{"compound": "VTaCN", "space_group": "Pmm2", "system": "at 4 GPa", "method": "PBE", "length of lattice vector a [Å]": 2.776, "lattice constant b [Å]": 2.902, "cell length c [Å]": 4.984, "calculated density [g/cm3]": 10.67, "avg. NN distance r_NN [Å]": 2.159, "average Ta-site bond length (6 nearest neighbors) [Å]": 2.193}